Calculated properties

| compound | symmetry | system | theory | result |
|---|---|---|---|---|
| Zr2FeIr2CuAl2 | P-4m2 | - | r2SCAN | distance between the nearest iron and aluminum atoms 2.70 angstrom; distance between the nearest iridium and aluminum atoms 2.70 angstrom; distance between the nearest zirconium and iron atoms 2.71 angstrom; distance between the nearest zirconium and iridium atoms 2.71 angstrom; distance between the nearest zirconium and copper atoms 2.72 angstrom |
| Janus SnSeS | P3m1 | - | r2SCAN+rVV10 | Bader volume averaged over Sn sites 15.6 Å³; Bader volume averaged over Se sites 30.3 Å³; Bader volume averaged over S sites 28.1 Å³ |
| WMo2Br12 (tungsten molybdenum bromide) | #162 | - | r2SCAN+U+rVV10 | computed minimum vertical gap between the valence and conduction bands 1.30 eV; computed fundamental gap including spin–orbit effects 1.15 eV |
| C6H4PbS2 | #14 | - | r2SCAN+rVV10 | stiffness matrix element C46 -0.9 GPa |
| Cu(NH3)5F2·NH3 | #4 | - | r2SCAN+rVV10 | shear modulus 8.1 GPa; modulus of elasticity in tension 22.0 GPa; negative ratio of transverse to axial strain 0.35; D_calc 1.71 g/cm3; inverse volume compressibility 24.7 GPa; Ranganathan–Ostoja-Starzewski anisotropy index 2.0 |
| Y3RuN | Cmcm | - | r2SCAN | D(EF) 0.41 per eV per atom |
| intermetallic Y3CoGa3 | #12 | - | r2SCAN | Bader volume averaged over Y sites 17.4 Å³; Bader volume averaged over Co sites 19.1 Å³; Bader volume averaged over Ga sites 26.7 Å³ |
| intermetallic SrInGa | #44 | - | r2SCAN | number of electrons in occupied 4p states per Ga atom 2.5; mean energy of the filled gallium 4p states measured from the Fermi level -2.70 eV |
| KGePo3 | #2 | - | r2SCAN+rVV10 | V/N 37.6 A^3/atom |
| Sr6Au5P (strontium gold phosphide) | #71 | - | r2SCAN | Bader partial charge averaged over Sr sites 1.38 e; Bader partial charge averaged over Au sites -1.28 e; Bader partial charge averaged over P sites -1.83 e |
| intermetallic ThCd3 | #194 | - | r2SCAN | Bader volume averaged over Th sites 26.1 Å³; Bader volume averaged over Cd sites 24.4 Å³ |
| NiIn2SnTe (nickel indium tin telluride) | #123 | 119Sn Mössbauer spectrum | r2SCAN+rVV10 | Sn isomer shift δ (vs. CaSnO3 or SnO2) 2.73 mm/s; quadrupole splitting (QS) at the Sn site 4.04 mm/s; Vzz(Sn) -48.8 ×10²¹ V/m²; ηQ(Sn) 0.00 |
| La2Zn5Ge | Cmcm | - | r2SCAN | shear modulus 44.7 GPa; modulus of elasticity in tension 112 GPa; negative ratio of transverse to axial strain 0.25; D_calc 6.88 g/cm3; inverse volume compressibility 74.9 GPa; Ranganathan–Ostoja-Starzewski anisotropy index 0.23 |
| intermetallic Sr3Au3In8 | #71 | - | r2SCAN | unscreened plasma frequency 3.60 eV; Fermi velocity vF (rms) 5.93 ×10⁵ m/s; ρ0 × λ 24.1 ×10⁻¹⁶ Ω m²; min. plasma freq. 3.29 eV; largest principal plasma frequency 3.90 eV; product of resistivity and electron mean free path along the most favourable axis 20.8 ×10⁻¹⁶ Ω m² |
| Sr2BiInO6 (strontium bismuth indium oxide) | #201 | - | r2SCAN | distance between the nearest bismuth and oxygen atoms 2.09 angstrom; distance between the nearest indium and oxygen atoms 2.14 angstrom; distance between the nearest strontium and oxygen atoms 2.52 angstrom |
| Zr2Ir2BiSb (zirconium iridium bismuth antimonide) | #6 | - | r2SCAN | convex hull distance ΔE_hull 1 meV atom⁻¹; cohesive energy 6.02 eV atom⁻¹; D_calc 11.44 g/cm3; formation enthalpy with spin-orbit coupling -0.909 eV atom⁻¹ |